Calculated properties

[r2SCAN+rVV10] (101) surface of α-cristobalite SiO2 with 4.9 Q³ silanols/nm², band of the Hf-O stretch of O bonded to Hf and Si (mixed with the Si-O stretch of O bonded to Hf and Si; one mode per cell) at the reacting site after the step Hf-O-H* + SiH3(NiPr2) → Hf-O-SiH3* + HNiPr2 (earlier: HfCl4 binds at O-H and loses Cl as HCl, then H2O replaces the grafted group's Cl with OH, releasing HCl (three times)), A_cell = 1.6 nm² (remark: such values missed their lab check in r2SCAN+rVV10; the product may have lower forms; less sure, as it couples to atoms that were held): harmonic vibrational wavenumber ν̃ = 391 cm⁻¹, ν̃_harm with H replaced by ²H = 372 cm⁻¹